Simulation summary

Compound, Case, Functional, Remark, Result
gas-phase reaction Mg(Me-amd)2 + H2O → Mg(OH)(Me-amd) + HMe-amd, "Me-amd: N,N'-dimethylacetamidinato", transition-state theory on ωB97M(2)//PBE0-D3(BJ), not checked against measurements; the saddle lies below the separated products; the reactants first form a complex; the barrier from the reactants' complex may be much higher, log10 of the pseudo-first-order rate constant in s⁻¹ at 100 Pa of co-reactant and 200 °C 4.4; log10 of the pseudo-first-order rate constant in s⁻¹ at 100 Pa of co-reactant and 300 °C 5.4; log10 of the pseudo-first-order rate constant in s⁻¹ at 100 Pa of co-reactant and 400 °C 5.6
the gas-phase reaction Rh(Me-amd)3 + NH3 → Rh(NH2)(Me-amd)2 + HMe-amd, "Me-amd: N,N'-dimethylacetamidinato", transition-state theory on ωB97M(2)//PBE0-D3(BJ), not checked against measurements; the saddle lies below the separated products; the reactants first form a complex; the barrier from the reactants' complex may be much higher, log10 of the pseudo-first-order rate constant in s⁻¹ at 100 Pa of co-reactant and 300 °C -2.3; log10 of the pseudo-first-order rate constant in s⁻¹ at 100 Pa of co-reactant and 400 °C -0.6